First-principles data

In experiments on Ga2Te3 (α, cubic, F-43m), the electron mass is 0.39 m_e. According to GLLB-SC, Ga2Te3 [Cc] (remark: doubtful) has an electron effective mass of 0.31 electron masses.
According to DFT-PBE, hexagonal CdNaP [P6₃mc] (remark: doubtful: the gap is so narrow that the bands may be inverted) has an electron effective mass of 0.04 electron masses.
According to DFT-PBEsol, monoclinic ordered Hf₀.₅Zr₀.₂₅Ti₀.₂₅O₂ [Cm] (uniaxial [001] strain of +3%) has an electron effective mass of 1.00 electron masses.
According to rev-vdW-DF2, monoclinic ordered Sn₀.₇₅Ge₀.₂₅S [Cm] has an electron effective mass of 0.28 electron masses.
According to PBE+D3(BJ), antifluorite lithium selenide has an electron effective mass of 0.37 electron masses.
At the DFT-PBE level, trigonal ordered Cd₀.₅Zn₀.₅S₀.₅Se₀.₅ [P3m1] shows an electron effective mass of 0.10 electron masses.
According to DFT (LDA), TiSiC2 [P3m1] has an electron effective mass of 0.86 electron masses.
According to rev-vdW-DF2, trigonal GeSc₄Te₇ [P3̄m1] (+1.6% (0001) biaxial strain) has an electron effective mass of 0.65 electron masses.
According to r2SCAN+D3(BJ)-ATM+SOC, trigonal Hf₃S₅Se [P3m1] has an electron effective mass of 0.58 electron masses.
According to DFT-PBEsol, trigonal Al₅As₃GaP₃ [P3m1] (+1% (0001) biaxial strain) has an electron effective mass of 0.34 electron masses.
At the DFT (LDA) level, orthorhombic MgO₃Zn₂ [Cmc2₁] ((001)-plane biaxial strain: +3%, cell clamped out of plane) shows an electron effective mass of 0.22 electron masses.
According to DFT-PBEsol, hexagonal BN₃Sc₂ [P6₃mc] has an electron effective mass of 0.40 electron masses.
At the PBE+U level, layered Li₂MnO₃ [C2/m] ([010] axis strained by +1.6%, remaining dimensions unchanged) (remark: doubtful) shows an electron effective mass of 2.81 electron masses.
At the DFT (r2SCAN) level, Ba2YInSe5 [Cmc21] (+0.5% biaxial strain in the (001) plane) shows an electron effective mass of 0.25 electron masses.
At the DFT (LDA) level, a 2D sheet of ordered Cd₀.₇₅Zn₀.₂₅Br₂ (in the Cd₃ZnCl₈ lattice) (remark: doubtful) shows an electron effective mass of 0.32 electron masses.
At the r2SCAN+D3(BJ)-ATM level, rhombohedral ordered In₀.₅Ga₀.₅Se [R3m] shows an electron effective mass of 0.13 electron masses.